{"compound": "monoclinic MgSnGe2Sb4", "space_group": "No. 8", "system": "+3% strain along the [010] axis, no transverse cell relaxation", "method": "MACE-MPA-0 (machine-learned potential)", "strain energy Es [meV atom⁻¹]": 4.598, "uniaxial normal stress (compression negative) [GPa]": 1.721}
{"compound": "rhombohedral Zn2SnGeO6", "space_group": "No. 146", "system": "(0001) in-plane biaxial strain of +2.25%", "method": "GLLB-SC", "remark": "doubtful", "mh* (harmonic average over directions) [mₑ]": 3.525}
{"compound": "InGa3Se4", "space_group": "P3m1", "method": "PBE+D3(BJ)", "average volume per atom [Å³/atom]": 25.6}
{"compound": "Rb3Na2Br5", "space_group": "I4/mmm", "system": "at 4 GPa", "method": "DFT (PBE)", "ΔV/V0 [%]": -17.77}
{"compound": "ZrSnS4", "system": "two-dimensional crystal, in the unit cell of ZrSnSe4", "method": "DFT (PBE)", "calculated Eg (direct) [eV]": 0.772}
{"compound": "hexagonal ZrCl3", "space_group": "No. 193", "system": "-0.75% strain applied along the [1-100] axis", "method": "DFT-LDA", "remark": "doubtful", "average DOS within approximately ±0.2 eV of the Fermi level [states/eV per atom]": 0.373}
{"compound": "cubic ZrPtGe", "space_group": "No. 215", "method": "DFT (PBE)", "remark": "doubtful: it includes the strain energy of another functional's geometry", "heat of formation [eV per atom]": -0.58}
{"compound": "orthorhombic PdNiZn2", "space_group": "No. 47", "system": "sheared by +2.4% between the [100] and [001] axes", "method": "PET-OMat-S (machine-learned potential)", "lowest q = 0 optical phonon frequency ν_opt (minus sign if imaginary) [cm⁻¹]": 123.6}